HSE06//r2SCAN+rVV10 gives the reaction 2 N(surface) + 3/2 O2(g) → 3 O(surface) + N2(g) on initially bare β-Si3N4(10-10), after replacing 2 N by 3 O at 6.0 places per nm² (1.32 nm² cell) (remark: not checked against measurements; the slab may be too thin) a mean reaction energy (from zero up to this coverage) of -10.81 eV.

rev-vdW-DF2//r2SCAN+rVV10 gives the reaction 1/2 F2(g) → F(surface) on Ru(0001)-(2×2)-O (0.25 ML, hcp sites) after adsorption of 7.9 F/nm² (1.01 nm² supercell) (remark: r2SCAN+rVV10 missed its lab check) a mean reaction energy (from zero up to this coverage) of -2.90 eV and a mean reaction energy (from 4.0 per nm² up to this coverage) of -2.83 eV.

HSE06//r2SCAN+rVV10 gives the reaction O(surface) + 1/2 S2(g) → S(surface) + 1/2 O2(g) on pristine a-HfO2 after substitution of S for 2.5 O/nm² (1.20 nm² supercell) (remark: not checked against measurements; a rebuilt layer, which a real surface needn't reach; one patch of a glass that a learned potential made) a mean reaction energy (from zero up to this coverage) of 1.45 eV.

rev-vdW-DF2//r2SCAN+rVV10 predicts that the reaction OH(surface) + HCl(g) → Cl(surface) + H2O(g) on OH-terminated a-InGaZnO4 (rearranged) after substitution of Cl for 5.2 OH per nm² (1.16 nm² supercell) (remark: not checked against measurements; a rebuilt layer, which a real surface needn't reach; one patch of a glass that a learned potential made) has a mean reaction energy (from zero up to this coverage) of -0.48 eV and a mean reaction energy (from 3.4 per nm² up to this coverage) of -0.22 eV.

rev-vdW-DF2//r2SCAN+rVV10 predicts that the reaction HF(g) → F(surface) + 1/2 H2(g) on F adsorbed on clean Cu(110), coverage 8.4 nm⁻² (0.72 nm² supercell) (remark: r2SCAN+rVV10 missed its lab check) has a mean reaction energy (from zero up to this coverage) of -0.20 eV.

r2SCAN+rVV10 predicts that the reaction N(g) → N(surface) on initially bare Mo(110), after adsorbing 3.6 N per nm² (0.84 nm² cell) (remark: this method missed its lab check) has a mean reaction energy (from zero up to this coverage) of -6.85 eV.

RPBE//r2SCAN+rVV10 gives the reaction HF(g) → HF(surface, split or whole) on rearranged form of amorphous Al2O3 with F, after adsorbing 0.9 HF per nm² (1.11 nm² cell) (remark: not checked against measurements; a rebuilt layer, which a real surface needn't reach; one patch of a glass that a learned potential made) a mean reaction energy (from zero up to this coverage) of -1.26 eV.

r2SCAN+rVV10 predicts that the reaction HCl(g) → HCl(surface, split or whole) on silicon (111) surface, fully hydrogen-terminated with one H per top Si atom, after adsorbing 0.9 HCl per nm² (1.15 nm² supercell) (remark: this method missed its lab check on metals; a rebuilt layer, which a real surface needn't reach) has a mean reaction energy (from zero up to this coverage) of -0.31 eV.

rev-vdW-DF2//r2SCAN+rVV10 predicts that the reaction 1/2 F2(g) → F(surface) on F adsorbed on clean Al(100), coverage 6.3 nm⁻² (1.27 nm² supercell) (remark: r2SCAN+rVV10 missed its lab check; a rebuilt layer, which a real surface needn't reach) has a mean reaction energy (from zero up to this coverage) of -4.52 eV and a mean reaction energy (from 3.1 per nm² up to this coverage) of -4.60 eV.

HSE06//r2SCAN+rVV10 gives the reaction O(surface) + F2(g) → 2 F(surface) + 1/2 O2(g) on rearranged form of fluorinated rutile TiO2(110), with terminal F and bridging F, after replacing 0.9 O per nm² by 2 F each (1.15 nm² supercell) (remark: not checked against measurements; sensitive to the slab's thickness) a mean reaction energy (from zero up to this coverage) of -4.09 eV.

HSE06//r2SCAN+rVV10 gives the reaction 1/2 O2(g) → O(surface) on O-adsorbed Ge(100) (θ = 18.8 O/nm², clean starting surface: p(2×2), buckled dimers) (1.28 nm² supercell) (remark: r2SCAN+rVV10 missed its lab check on metals; a rebuilt layer, which a real surface needn't reach) a mean reaction energy (from zero up to this coverage) of -2.58 eV and a mean reaction energy (from 12.5 per nm² up to this coverage) of -2.49 eV.

HSE06//r2SCAN+rVV10 predicts that the reaction O(surface) + Br2(g) → 2 Br(surface) + 1/2 O2(g) on (111)-oriented bixbyite In2O3 with 1.7 oxygen atoms per nm² of its clean surface exchanged for bromine at 2 Br per O (1.78 nm² supercell) (remark: not checked against measurements) has a mean reaction energy (from zero up to this coverage) of -1.51 eV.

RPBE//r2SCAN+rVV10 predicts that the reaction S(surface) + 1/2 F2(g) → F(surface) + 1/2 S2(g) on single layer of MoS2 in which 2.9 S per nm² have been exchanged for F (1.40 nm² supercell) (remark: not checked against measurements) has a mean reaction energy (from zero up to this coverage) of -0.07 eV.

HSE06//r2SCAN+rVV10 predicts that the reaction HCl(g) → HCl(surface, split or whole) on hydroxylated β-Ga2O3(010) surface (initially 5.8 terminal OH nm⁻² and 5.8 bridging OH nm⁻²) at an adsorbed HCl coverage of 5.8 nm⁻² (1.37 nm² supercell) (remark: not checked against measurements; a rebuilt layer, which a real surface needn't reach) has a mean reaction energy (from zero up to this coverage) of -1.00 eV and a mean reaction energy (from 4.4 per nm² up to this coverage) of -1.16 eV.

RPBE//r2SCAN+rVV10 gives the reaction O(surface) + Cl2(g) → 2 Cl(surface) + 1/2 O2(g) on initially bare rutile SnO2(110), after replacing 3.1 O per nm² by 2 Cl each (1.29 nm² cell) (remark: not checked against measurements; sensitive to the slab's thickness) a mean reaction energy (from zero up to this coverage) of -0.56 eV.

r2SCAN+rVV10 predicts that the reaction I(g) → I(surface) on I-covered NiAl(110) at a coverage of 4.3 I atoms/nm², starting from the clean surface (0.92 nm² supercell) (remark: this method missed its lab check) has a mean reaction energy (from zero up to this coverage) of -2.90 eV.